First-principles data

| Formula | System | Functional | Remark | Result |
|---|---|---|---|---|
| a-InGaZnO (In:Ga:Zn = 1:3:6) | O atom (bonded to 1 Ga and 2 Zn; 2.89 Å from the defect) at an O vacancy holding one H (charge -1; as H on metal; the missing O was bonded to 1 Ga and 3 Zn; nearest metals Ga at 1.8 Å, Zn at 1.9 Å, Zn at 2.2 Å, Zn at 2.6 Å and Zn at 3.3 Å) | r²SCAN | such values missed their lab check; a learned potential made the glass; metals trap two of the electrons, and in HSE06 such forms are almost never as stable as charge +1 | ¹⁷O quadrupolar coupling constant C_Q 5.61 MHz; quadrupolar asymmetry parameter η_Q 0.18 |
| N2H4* → 2 NH2* step on Ir(111) bearing an adlayer of 3.9 NH/nm² | supercell area of 1.03 nm² | rev-vdW-DF2 | the layer has a lower arrangement that the search missed; the search may have missed a lower arrangement of the layer | d_TS(N–N) of the breaking bond 1.80 Å; rigid-slab imaginary frequency at the first-order saddle point, given as a positive number 401 1/cm; net atomic Bader charges summed over the adsorbate in the transition state 0.03 e; ZPE difference between transition state and initial state -0.08 eV |